Calculated properties

[DFT-r2SCAN] Ba2TaNbO6 (space group Fm-3m, #225): length of lattice vector a = 8.197 Å
[DFT-r2SCAN] Hf2B3 (space group Cmcm, #63), Al incorporated on the B sublattice (site 3 of 3), site fraction 1/30: length of lattice vector a = 3.499 Å, b lattice parameter = 20.25 Å, lattice constant c = 3.192 Å, average distance from the dopant site to its 2 nearest neighbors = 2.097 Å, volume change per atom = 2.058 %